When the yttrium nickel palladium arsenide Y2Ni4PdAs3 (P-4m2, tetragonal) is calculated with DFT-r2SCAN, the Y 4d partial density of states at the Fermi level per eV per Y atom is 0.43, the Ni 3d partial density of states at the Fermi level per eV per Ni atom is 0.69, the Pd 4d partial density of states at the Fermi level per eV per Pd atom is 0.33, the As 4s partial density of states at the Fermi level per eV per As atom is 0.024 and the As 4p partial density of states at the Fermi level per eV per As atom is 0.33.
When TcCl2F5 (P-1, triclinic) is calculated with r2SCAN+rVV10, the net magnetization is 0.00 μ_B/atom.
When the terbium iron iodide Tb7FeI12 (R-3, rhombohedral) is calculated with r2SCAN+rVV10 (remark: 4f levels left out), the E above hull is 0.0 meV per atom, the density ρ is 6.14 g/cm^3 and the net magnetisation without the 4f contribution is 1 μB per formula unit.
When the potassium silver palladium fluoride K3Ag2PdF9 (P-3m1, trigonal) is calculated with r2SCAN + spin-orbit coupling, the Eg (r2SCAN+SOC) is 0.10 eV.
When Pd2CuIn3 (P4/mmm) is calculated with DFT-r2SCAN, the average Bader volume per Pd atom is 18.6 Å^3, the average Bader volume per Cu atom is 14.7 Å^3 and the average Bader volume per In atom is 17.2 Å^3.
We ran DFT-r2SCAN on Ru2GaGe (P4/mmm) and found that its minimum ruthenium–germanium bond distance d_min is 2.58 angstrom and its minimum ruthenium–gallium bond distance d_min is 2.62 angstrom.
When Mg3Ga8Al3 intermetallic (Immm, orthorhombic) is calculated with DFT-r2SCAN, the spectral width of the hyperbolic regime is 0.00 eV and the absorptive part ε2 of the interband dielectric function averaged from 800 to 2500 nm is 72.
We ran DFT-r2SCAN on Nb2IrPd intermetallic (P4/mmm, tetragonal) and found that its spectral width of the hyperbolic regime is 0.00 eV and its absorptive part ε2 of the interband dielectric function averaged from 800 to 2500 nm is 30.